Calculated properties

TiVMnCo(110) slab (P4mm), film 4.1 angstroms in thickness by DFT (PBE) → E_vac − EF 4.30 eV
ThPd (Pnma), (001) surface, 8.7 Å film by r2SCAN meta-GGA → E_vac − EF 3.03 eV
NiAs-type PtSb(10-10) slab (P63/mmc), film 14.6 angstroms in thickness by DFT (PBE) → E_vac − EF 4.48 eV
HfTaC2(10-10) slab (R-3m), film 5.6 angstroms in thickness by optB88-vdW → E_vac − EF 4.50 eV
Ti5Nb(010) slab (Cm), film 8.5 angstroms in thickness by DFT (PBE) → E_vac − EF 3.41 eV
TaGa3, thin (100)-oriented layer, around 10 angstroms thick, outermost gallium swapped out for cadmium by optB86b-vdW → E_vac − EF 4.54 eV
NbW3S4Se4 (R3m), 2D form, N = 2 layers by DFT-LDA (remark: doubtful) → E_vac − EF 5.49 eV
TaW2MoN4(11-20) slab (P3m1), film 5.7 angstroms in thickness by r2SCAN meta-GGA → E_vac − EF 4.34 eV